Calculated properties

formula	symmetry	theory	result
O11Ti5Tl2	No. 12	r2SCAN+U+rVV10	density 5.49 g cm⁻³; formation energy with respect to competing phases 26 meV atom⁻¹
Mo2TaTi	No. 225	DFT-r2SCAN	density 10.79 g cm⁻³; formation energy with respect to competing phases 56 meV atom⁻¹; cohesive energy per atom 6.08 eV/atom; density of states at the Fermi level 1.19 per eV per atom
LaBiGa2O6	Cmc21	DFT-r2SCAN	density 7.61 g cm⁻³; formation energy with respect to competing phases 48 meV atom⁻¹; cohesive energy per atom 5.18 eV/atom
Ge3V5	No. 193	DFT-r2SCAN	density 6.85 g cm⁻³; formation energy with respect to competing phases 39 meV atom⁻¹; cohesive energy per atom 4.76 eV/atom; density of states at the Fermi level 0.69 per eV per atom